Pt₆VZr (P4/mmm, no. 123)
functional: r2SCAN meta-GGA
field gradient Vzz (V): 0.58 ×10²¹ V/m²
field gradient's asymmetry (V): 0.00
quadrupole coupling size (V): 0.731 MHz
highest NQR line (V): 0.157 MHz

Sc4Ni3Ga16 (P4/mmm)
functional: r2SCAN meta-GGA
electrons per atom (filled shells, Sc 3d): 2.0
band centre from the Fermi level (filled shells, Sc 3d): -2.56 eV
electrons per atom (filled shells, Ni 3d): 8.9
band centre from the Fermi level (filled shells, Ni 3d): -2.80 eV
electrons per atom (filled shells, Ga 4s): 1.1
band centre from the Fermi level (filled shells, Ga 4s): -7.08 eV